First-principles data

3R-molybdenum diselenide
functional: r2SCAN0
calculated minimum direct band gap: 2.718 eV
experimental value: MoSe2 (P63/mmc): smallest direct gap = 1.57 eV (300 K, A exciton transition energy, exciton binding not added)

CaMg2Bi2 (space group P-3m1), +1% (0001) biaxial strain
functional: DFT (r2SCAN)
remark: without LO-TO splitting
top zone-centre optical mode: 238 cm⁻¹